Q: What does DFT-r2SCAN give for $\mathrm{Ga_{Si}}$–$\mathrm{Na_{i}}$ in α-quartz silica (P3$_{2}$21) (charge 0, atom: Ga with 4 O at 1.78 to 1.85 Å, part of the defect)?
A: The ground-state Bader charge of Ga is 2.00 e.

Q: What does DFT-r2SCAN give for $\mathrm{Si_{As}}$–$\mathrm{Si_{Ga}}$ in gallium arsenide (charge 0)?
A: The avg. Bader charge (3 Ga sites, 3.0 Å from defect center) is 0.51 e, the avg. Bader charge (3 As sites, 3.0 Å from defect center) is -0.77 e, the avg. Bader charge (6 Ga sites, 4.2 Å from defect center) is 0.66 e, the avg. Bader charge (2 As sites, 4.2 Å from defect center) is -0.67 e, the Bader charge of one Ga atom 5.0 Å from the defect center is 0.67 e and the Bader charge of one Ga atom 5.1 Å from the defect center is 0.67 e.